[r2SCAN+rVV10] Fe8Co2SnGe (space group I4/mmm) (remark: doubtful: it includes the strain energy of another functional's geometry): energy of formation = 0.06 eV per atom
[MACE-MPA-0 (machine-learned potential)] TaTi2Co9 (space group P-3m1): elastic Debye temperature = 446.3 K
[DFT (PBEsol)] Mn2RuSi (space group F-43m) (remark: doubtful): lowest optical phonon at the zone centre (negative if imaginary) = 263.5 cm⁻¹
[DFT (r2SCAN)] CaAgCuSi2 (space group I-4m2), at 3 gigapascals: lowest optical phonon at the zone centre (negative if imaginary) = 112.7 cm⁻¹
[DFT-LDA] In2Ga2STe3 (space group P3m1), (0001) in-plane biaxial strain of -3%: energy relative to the unstrained cell = 15.29 meV/atom, mean in-plane stress, positive in tension = -2.930 GPa
[DFT (PBEsol)] AgPS (space group Pnma): bulk modulus = 66 GPa
[r2SCANh] Mg2CdO3 (space group P4_2/mmc), same cell size and shape as Mg2ZnO3: computed smallest direct gap = 2.565 eV
[DFT (PBEsol)] ZrNbMn2 (space group P4/mmm) (remark: without LO-TO splitting): top optical phonon = 273 cm⁻¹
[r2SCAN+D4] antimonselite (Sb2Se3), (010) in-plane biaxial strain of -3%: computed smallest direct gap = 1.028 eV [experiment: unstrained Sb2Se3 (orthorhombic, Pnma): smallest direct gap = 1.17 eV (298 K)]
[r2SCAN+SOC] Hf2ZrWN4 (space group Pmm2): density of states within about 0.2 eV of the Fermi level = 0.346 states/eV per atom
[GFN1-xTB (tight binding)] GaAlP2 (space group P-4m2), -0.5% biaxial strain in the (001) plane: energy relative to the unstrained cell = 0.358 meV/atom, mean in-plane stress, positive in tension = -0.522 GPa
[DFT (r2SCAN)] KLuSe2 (space group P-3m1), (10-10) in-plane biaxial strain of +2%: energy relative to the unstrained cell = 5.909 meV/atom, mean in-plane stress, positive in tension = 1.626 GPa